Ni4CaB (space group P6/mmm) | DFT (r2SCAN) | net spin moment 0.00 μB per atom
NiCo3SiP7 (space group P1) | DFT (r2SCAN) | net spin moment 0.00 μB per atom
BaHg2Pb2 (space group I4/mmm) | DFT (PBEsol) | net spin moment 0.00 μB per atom
Mn2Rh4SnGe (space group R-3m) | DFT (r2SCAN) | net spin moment 1.25 μB per atom
NaLiW2N2F8 (space group C2) | DFT (r2SCAN) | net spin moment 0.00 μB per atom
KBiP2S6 (space group Pc) | r²SCAN+rVV10 | net spin moment 0.00 μB per atom
ZnHf2B2 (space group Cmmm) | DFT (r2SCAN) | net spin moment 0.00 μB per atom
LiTaOF4 (space group P1) | DFT (r2SCAN) | net spin moment 0.00 μB per atom
HgSbAsS4 (space group P1) | r²SCAN+rVV10 | net spin moment 0.00 μB per atom
Sn7Ni6Li2 (space group P3m1) | DFT (r2SCAN) | net spin moment 0.00 μB per atom
ordered Rb0.5K0.5GeI3 (space group P1) | DFT (r2SCAN) | net spin moment 0.00 μB per atom
Zr2B (space group R-3m) | DFT (r2SCAN) | net spin moment 0.00 μB per atom
Na3HS (space group Cmcm) | rev-vdW-DF2 | net spin moment 0.00 μB per atom
CaB2F8 (space group I4/m) | r²SCAN+rVV10 | net spin moment 0.00 μB per atom
NaRhIrAs2 (space group I-4m2) | DFT (r2SCAN) | net spin moment 0.00 μB per atom
Bi3AsTe3Se3 (space group P3m1) | r²SCAN+D4 | net spin moment 0.00 μB per atom
Cd3ZnTe4 (space group C2) | r²SCAN+rVV10 | net spin moment 0.00 μB per atom
Nb5Zr2 (space group I4/mmm) | DFT (PBEsol) | net spin moment 0.00 μB per atom
Bi2Pd3K (space group P6/mmm) | DFT (r2SCAN) | net spin moment 0.00 μB per atom
LaCaO2I (space group Cmcm) | hybrid DFT (HSE06) | net spin moment 0.00 μB per atom
NaH3SSe (space group Cc) | rev-vdW-DF2 | net spin moment 0.00 μB per atom
HfGeAs (space group P4/nmm) | DFT (PBEsol) | net spin moment 0.00 μB per atom
HfPbO3 (space group R3c) | DFT (r2SCAN) | net spin moment 0.00 μB per atom
LuRhH3 (space group Pm-3m) | DFT (PBE) | net spin moment 0.00 μB per atom
SbIO6 (space group R3) | r²SCAN+rVV10 | net spin moment 0.00 μB per atom
TeO2 (space group P6_2) | hybrid DFT (HSE06) | net spin moment 0.00 μB per atom
SnBaLi2S4 (space group I-42m) | DFT (r2SCAN) | net spin moment 0.00 μB per atom
CsTlF4 (space group Amm2) | DFT (r2SCAN) | net spin moment 0.00 μB per atom
Ti2HfN (space group Cmmm) | DFT (r2SCAN) | net spin moment 0.00 μB per atom
Al4PtPd (space group P4/mmm) | DFT (r2SCAN) | net spin moment 0.00 μB per atom
Ni4IrSnP (space group P4/mmm) | DFT (r2SCAN) | net spin moment 0.00 μB per atom
Li2Ge4Sb3 (space group R-3m) | DFT (PBEsol) | net spin moment 0.00 μB per atom